DFT results

crystal	case	functional	remark	result
clean (100)-oriented TiN surface	bis(tert-butylimido)bis(dimethylamido)molybdenum adsorbed on a full inhibitor layer of butanethiol (bound by BuSH → C4H9S* + ½ H2; 5.6 per nm²), 1.78 nm² cell	r2SCAN+rVV10	the reference layer relaxed to a lower form	shortest distance from the molecule's H to an inhibitor's H 2.22 Å; height of the precursor's Mo above the undisturbed layer's top heavy atom 4.5 Å; net Bader charge of the adsorbed molecule 0.01 e
clean W(110) surface	bis(cyclopentadienyl)dihydridomolybdenum adsorbed on a full inhibitor layer of bis(dimethylamino)dimethylsilane (bound by SiMe2(NMe2)2 → SiC4H12N* + C2H6N*; 1.3 per nm²), 1.48 nm² cell	r2SCAN+rVV10	-	shortest distance from the molecule's H to an inhibitor's H 2.14 Å; height of the precursor's Mo above the undisturbed layer's top heavy atom 2.9 Å; net Bader charge of the adsorbed molecule -0.01 e
clean Ru(0001) surface	bis(ethylcyclopentadienyl)ruthenium adsorbed on a full inhibitor layer of 1-hexyne (bound by BuCCH → C6H9* + ½ H2; 6.3 per nm²), less one molecule per cell,, 1.57 nm² cell	r2SCAN+rVV10	-	shortest distance from the molecule's H to an inhibitor's H 2.35 Å; height of the precursor's Ru above the undisturbed layer's top heavy atom 3.5 Å; net Bader charge of the adsorbed molecule 0.01 e